substitutional Mn on the Al site of the Σ9(221)[11̄0] symmetric tilt grain boundary in CsCl-type NiAl, solute coverage 4.06 atoms/nm²; DFT (r2SCAN) (remark: a lower structure may exist); shortest Mn-Ni distance: 2.46 Å; shortest Mn-Al distance: 2.64 Å; Bader charge of the Mn solute: 0.53 e; expansion normal to the boundary, relative to the clean one: -0.07 Å; magnetic moment of the Mn solute: 3.62 μB